Simulation summary

| Formula | Symmetry | Method | Remark | Energy of formation [eV per atom] |
|---|---|---|---|---|
| AuNiSb | F-43m, cubic | HSE | - | -0.11 |
| Y3PdIn2Al3 | P-62m, hexagonal | SevenNet-l3i5 (machine-learned potential) | - | -0.65 |
| Fe2InGe | Fm-3m, cubic | mBEEF | not the ground state; doubtful | 0.34 |
| In3GaAlP5 | Cm, monoclinic | GGA-PBEsol | - | -0.31 |
| HfNbMoN3 | P312, trigonal | HSE | - | -1.00 |
| CsBaF3 | R3c, rhombohedral | r²SCAN | - | -3.59 |
| Y2SiS | R-3m, rhombohedral | r²SCAN | - | -1.61 |
| AgCu2Sn2 | P-6m2, hexagonal | AM05 | - | 0.19 |
| MoW2AlN4 | P3m1, trigonal | r²SCAN | - | -0.48 |
| CsKAg2ZrS4 | P2 | GGA-PBEsol | - | -1.06 |
| BaY4Ca | P4/mmm, tetragonal | SCAN+rVV10 | - | 0.15 |
| Ca3BeN2O | P4/mmm | MACE-MPA-0+D3(BJ) (machine-learned potential) | - | -1.70 |
| half-Heusler MgCuSb | - | DFT-LDA | - | -0.31 |
| SrLiIn4Pd2 | Immm, orthorhombic | HSE | - | -0.64 |
| InAl4P3As2 | I-4m2, tetragonal | mBEEF | - | -0.64 |
| VRu2Si | P4/mmm, tetragonal | rSCAN | doubtful: it includes the strain energy of another functional's geometry | -0.53 |